{"compound": "δ-K3AlF6", "experiment": "K3AlF6 (I41/a): formation enthalpy -3358.1 kJ/mol", "method": "r2SCAN meta-GGA", "formation energy per atom [eV atom⁻¹]": -3.42}
{"compound": "orthorhombic TiP2S6", "space_group": "Fdd2", "method": "r2SCANh", "formation energy per atom [eV atom⁻¹]": -0.72}
{"compound": "C3O6", "space_group": "P41212", "method": "HSE06 hybrid DFT", "theoretical band gap [eV]": 6.95}
{"compound": "tetragonal Sc3Ti2Co2Pd13", "space_group": "P4/mmm", "method": "r2SCAN meta-GGA", "formation energy per atom [eV atom⁻¹]": -0.71}
{"compound": "FeHgSn2", "space_group": "P-6m2", "method": "r2SCAN meta-GGA", "net magnetic moment μ [Bohr magnetons per atom]": 0.00}
{"compound": "orthorhombic Fe5AgSe2", "space_group": "Cmcm", "method": "r2SCAN+rVV10", "mass per unit volume [g/cc]": 6.74, "formation energy ΔE_cp relative to the most competing phases [meV atom⁻¹]": 93, "cohesion energy [eV atom⁻¹]": 4.25, "density of states at the Fermi energy [per eV per atom]": 0.36}
{"compound": "triclinic Li2Cr2[BO2(OH)]3(BO3)", "space_group": "P1", "method": "r2SCAN+U", "theoretical band gap [eV]": 0.37}
{"compound": "CaMn2GeN4", "space_group": "Cmcm", "method": "r2SCAN meta-GGA", "net magnetic moment μ [Bohr magnetons per atom]": 0.00}
{"compound": "monoclinic BaFe4O7", "space_group": "C2/c", "method": "r2SCAN+U", "highest magnetic moment on any atom [Bohr magnetons]": 3.68, "magnetisation μ_0M [T]": 0.00, "energy of the lowest non-ferromagnetic order relative to the ferromagnetic state [meV per magnetic atom]": -300}
{"compound": "tetragonal Cu9Co8Se16", "space_group": "I-42m", "method": "DFT (PBEsol)", "formation energy per atom [eV atom⁻¹]": -0.15}
{"compound": "orthorhombic GaHfF7", "space_group": "Cmme", "method": "r2SCAN+rVV10", "mass per unit volume [g/cc]": 6.06, "formation energy ΔE_cp relative to the most competing phases [meV atom⁻¹]": 31, "cohesion energy [eV atom⁻¹]": 5.34}
{"compound": "orthorhombic BaCa2O3", "space_group": "Cmcm", "method": "r2SCAN meta-GGA", "volume per atom [Å3/atom]": 17.4}
{"compound": "CuGa3O5", "space_group": "P21/m", "method": "r2SCAN meta-GGA", "formation energy per atom [eV atom⁻¹]": -1.80}
{"compound": "hexagonal GaSnO2", "space_group": "P6_3/mmc", "method": "r2SCAN+rVV10", "net magnetic moment μ [Bohr magnetons per atom]": 0.00}
{"compound": "α-Na2MgPb", "method": "r2SCAN meta-GGA", "formation energy per atom [eV atom⁻¹]": -0.26}
{"compound": "monoclinic YPSe3", "space_group": "P2_1", "method": "r2SCAN+rVV10", "mass per unit volume [g/cc]": 4.68, "formation energy ΔE_cp relative to the most competing phases [meV atom⁻¹]": 75, "cohesion energy [eV atom⁻¹]": 4.28}